DFT results

Cd1 I4 Na2 in Cmmm
functional: HSE06+BSE
E_b^exc of the direct-exciton ground state: 0.822 eV
energy of the first bright exciton: 2.967 eV
index of refraction at 589 nm (excitons included): 2.183

NbSnS2Se2 in P-6m2, at 1.5 GPa
functional: rVV10
minimum optical phonon frequency ω_min at the Γ point (imaginary modes negative): 30.98 cm⁻¹